Computed values

fluorite-type SiO2 [Fm-3m] was studied in BKS (force field), where its energy relative to the C2/c structure equals 853.5 meV/atom.